DFT results

At the PBE level, the (11-20) surface of Cs4PBr in R-3m (9.4 Å film) shows an electron affinity χ of 1.82 eV.